Computed values

amorphous SiO2 surface with 4.1 fluorine atoms per square nanometer, etch step (*O)3SiF + CHF3(g) → (*O)2SiF2 + *OCHF2 (CHF3 breaking the Si-O back bond), fourfold-coordinated Si, initially 1.56 Å from F and 1.61/1.62/1.64 Å from its O neighbors, 1.64 Å bond dissociates, 1.45 nm² simulation cell by HSE06-D3(BJ)//r2SCAN+rVV10 (remark: r2SCAN+rVV10 missed its lab check on barriers; a lower path may exist; one patch of a glass that a learned potential made; one site of one small amorphous model; the surface is metastable, as it has a lower form) -> E_act (adsorbed reactants → TS) 3.13 eV, ΔE‡ measured from the separated reactants 2.81 eV, ΔE‡_rev 4.08 eV, effective barrier (largest energy rise from an earlier to a later state along the pathway) 3.13 eV